NaCuMgSe$_2$ (#13) | r2SCAN meta-GGA | electron mass (along b) 0.33 m_e | electron mass (at 3° from the normal to the bc plane) 0.35 m_e | electron mass (at 3° from c) 0.42 m_e
C32H22F10N2O6 (P-1) | r2SCAN + SOC | valence spin splitting 0.00 meV | valence spin splitting coefficient α 0.00 eV Å | conduction spin splitting 0.00 meV | conduction spin splitting coefficient α 0.00 eV Å
La$_3$ThN$_4$ (#65) | r2SCAN meta-GGA | unscreened plasma energy of free electrons 3.90 eV | least unscreened plasma energy over polarisations 3.81 eV | lowest plasmon 1.40 eV | width of clear window above plasmon 0.44 eV | sunlight absorbed by an opaque piece 64 % | daylight through a 10 nm film 72 %
Pd$_7$B$_3$ (#186) | r2SCAN meta-GGA | unscreened plasma energy of free electrons 3.36 eV | least unscreened plasma energy over polarisations 2.65 eV | plasmonic quality −ε1/ε2 at 633 nm 0.24 | sunlight absorbed by an opaque piece 39 % | daylight through a 10 nm film 30 % | mean interband ε2 from 800 to 2500 nm 52